[RPBE on r2SCAN geometries] BN [F4̄3m], B PKA, 184-atom simulation box at 0 K, individual trajectory at recoil energy 117 eV, 4 bonded N neighbours, impulse along [0.27 -0.77 1] at 48° to the direction towards one of them, B atom 2.5 Å forward along the recoil axis and 0.6 Å off it (remark: not checked against measurements): maximum potential energy along the trajectory relative to the perfect crystal = 81.82 eV
[HSE06 on r2SCAN geometries] MoS₂, S PKA, 2H stacking, PKA with 3 bonded Mo, 150-atom cell, 0 K, lattice from r2SCAN+rVV10, launched along [0.8 -1 0.2 -0.14] (60° from a bonded neighbour), path 1.4 Å from the S atom 2.8 Å in front, one trajectory with 13.1 eV recoil energy (remark: not checked against measurements): maximum potential energy along the trajectory relative to the perfect crystal = 10.81 eV
[r2SCAN molecular dynamics] SiO₂, O PKA, α-quartz structure, PKA coordinated by 2 Si, 180-atom supercell, T = 0 K, recoil directed toward a bonded neighbor ~3° off that bond axis, 3° from the direction to a bonded atom and 71° from the c axis, impact parameter 0.1 Å to the Si atom 1.6 Å ahead, single trajectory at a PKA energy of 51.4 eV (remark: the pseudopotentials are a few % off in the closest collision): E_pot(t = 2.72 fs) − E_pot(perfect crystal) = 24.12 eV, E_pot(t = 3.69 fs) − E_pot(perfect crystal) = 34.86 eV, E_pot(t = 5.55 fs) − E_pot(perfect crystal) = 11.79 eV, E_pot(t = 8.31 fs) − E_pot(perfect crystal) = 6.71 eV, E_pot(t = 12.57 fs) − E_pot(perfect crystal) = 9.60 eV, E_pot(t = 18.77 fs) − E_pot(perfect crystal) = 19.45 eV
[HSE06 on r2SCAN geometries] Si₂N₂O, Si PKA, sinoite-type lattice with c < b < a, bonded to 3 N, 1 O, 200-atom cell at 0 K, recoil direction about 3° from [001] and 12° from a bond to a neighbour, its line 0.2 Å off the Si atom 4.8 Å ahead, one trajectory, recoil energy 22.6 eV (remark: not checked against measurements): maximum potential energy along the trajectory relative to the perfect crystal = 16.52 eV
[PBEsol on r2SCAN geometries] MgO [Fm3̄m], O PKA, E_PKA = 42.8 eV, single run, coordination 6 Mg, 184-atom box, 0 K, recoil angle ≈3° to [211] and 33° to a PKA-to-neighbor bond vector, impact parameter b = 1.1 Å for Mg 1.8 Å ahead (remark: not checked against measurements): maximum potential energy along the trajectory relative to the perfect crystal = 31.40 eV
[PBEsol on r2SCAN geometries] WS₂, S PKA, 2H, bonded to 3 W, 150-atom periodic cell, 0 K, lattice optimised with r2SCAN+rVV10, four-index PKA direction [-0.18 -0.82 1 0.12], 50° from the closest bond, path 0.8 Å from the W atom lying 3.9 Å ahead, ER = 11.9 eV (single run) (remark: not checked against measurements): maximum potential energy along the trajectory relative to the perfect crystal = 9.47 eV
[r2SCAN molecular dynamics] ZnGaInO₄, O PKA, layered, Ga/Zn-ordered structure, axes b < a < c, bonded to 1 Ga and 3 In, 182-atom cell at 0 K, kicked along [-1 0.76 0.51], 20° from pointing at a bonded neighbour, on a line that passes 0.8 Å from the In atom 2.1 Å ahead, one trajectory after a recoil of 29.7 eV (remark: may be off, as a trajectory didn't conserve energy well; may depend on the k-points and the cell's size): E_pot(t = 2.97 fs) − E_pot(perfect crystal) = 2.91 eV, E_pot(t = 4.17 fs) − E_pot(perfect crystal) = 7.15 eV, E_pot(t = 5.41 fs) − E_pot(perfect crystal) = 13.92 eV, E_pot(t = 8.31 fs) − E_pot(perfect crystal) = 17.15 eV, E_pot(t = 12.78 fs) − E_pot(perfect crystal) = 8.46 eV, E_pot(t = 19.18 fs) − E_pot(perfect crystal) = 12.12 eV
[r2SCAN molecular dynamics] AlAs [F4̄3m], Al PKA, E_PKA = 9.09 eV, single run, coordination 4 As, 144-atom box, 0 K, recoil angle ≈3° to [1̄1̄1̄] and 68° to a PKA-to-neighbor bond vector, impact parameter b = 2.1 Å for As 4.2 Å ahead: E_pot(t = 405.35 fs) − E_pot(perfect crystal) = 6.44 eV
[r2SCAN] Sb₂Te₃, Te PKA, Bi2Te3-type, 6 Sb nearest neighbours, 140 atoms, 0 K, lattice fixed at r2SCAN+rVV10, PKA launched about 3° off [101̄0], 36° away from a bonded neighbour, passing 1.9 Å from the Sb atom lying 2.6 Å ahead, one run with an 10.9 eV PKA (remark: not checked against measurements): maximum potential energy along the trajectory relative to the perfect crystal = 8.31 eV
[r2SCAN molecular dynamics] GaP [F4̄3m], P PKA, E_PKA = 20.6 eV, one run, T = 0 K, 144 atoms, CN = 4 (Ga), initial velocity along [-0.2 -1 -0.57], 29° off the PKA→bonded neighbor vector, impact parameter b = 1.1 Å to Ga 2.1 Å ahead (remark: may be off, as a trajectory didn't conserve energy well): E_pot(t = 4 fs) − E_pot(perfect crystal) = 1.59 eV, E_pot(t = 5.04 fs) − E_pot(perfect crystal) = 2.61 eV, E_pot(t = 8.38 fs) − E_pot(perfect crystal) = 7.26 eV, E_pot(t = 12.45 fs) − E_pot(perfect crystal) = 9.61 eV, E_pot(t = 17.02 fs) − E_pot(perfect crystal) = 6.18 eV, E_pot(t = 25.97 fs) − E_pot(perfect crystal) = 7.33 eV
[r2SCAN molecular dynamics] GaSb [F-43m], recoiling Ga atom, bonded to 4 Sb, 144-atom cell at 0 K, kicked about 3° off [110], 38° from pointing at a bonded neighbour, on a line that passes 0.2 Å from the Ga atom 4.3 Å ahead, one trajectory after a recoil of 8.29 eV: E_pot(t = 653.85 fs) − E_pot(perfect crystal) = 5.94 eV, E_pot(t = 976.35 fs) − E_pot(perfect crystal) = 5.25 eV
[r2SCAN molecular dynamics] AlF₃, F PKA, α-AlF₃ structure, PKA bonded to 2 Al, 176-atom cell, T = 0 K, PKA direction [0.76 0.24 -1 0.91], 28° off the closest bond direction, path passing 0.7 Å from the F atom 5.0 Å downstream, one run with E_PKA = 46.9 eV: E_pot(t = 30.23 fs) − E_pot(perfect crystal) = 24.94 eV, E_pot(t = 45.3 fs) − E_pot(perfect crystal) = 25.80 eV, E_pot(t = 68.39 fs) − E_pot(perfect crystal) = 30.39 eV, E_pot(t = 101.51 fs) − E_pot(perfect crystal) = 25.98 eV, E_pot(t = 152.03 fs) − E_pot(perfect crystal) = 22.20 eV, E_pot(t = 228.01 fs) − E_pot(perfect crystal) = 20.17 eV
[r2SCAN molecular dynamics] GaN [P6₃mc], Ga PKA, wurtzite, coordinated by 4 N, 192-atom supercell at 0 K, recoil direction about 3° from [112̄0] and 33° from the direction to a bonded neighbor, impact parameter 0.2 Å with the Ga atom 3.2 Å ahead, single trajectory at a recoil energy of 74 eV (remark: the pseudopotentials are a few % off in the closest collision): E_pot(t = 5.51 fs) − E_pot(perfect crystal) = 7.09 eV, E_pot(t = 7.94 fs) − E_pot(perfect crystal) = 10.46 eV, E_pot(t = 11.37 fs) − E_pot(perfect crystal) = 14.47 eV, E_pot(t = 17.04 fs) − E_pot(perfect crystal) = 35.25 eV, E_pot(t = 25.77 fs) − E_pot(perfect crystal) = 26.12 eV, E_pot(t = 38.92 fs) − E_pot(perfect crystal) = 40.61 eV
[PBEsol on r2SCAN geometries] WSe2, recoiling Se atom, 2H polytype, bonded to 3 W, 150-atom cell at 0 K, at r2SCAN+rVV10's lattice, kicked along [-0.11 -0.89 1 -0.55], 104° from pointing at a bonded neighbour, on a line that passes 1.2 Å from the Se atom 4.9 Å ahead, one trajectory after a recoil of 11.9 eV (remark: not checked against measurements; may be off, as a trajectory didn't conserve energy well): maximum potential energy along the trajectory relative to the perfect crystal = 9.38 eV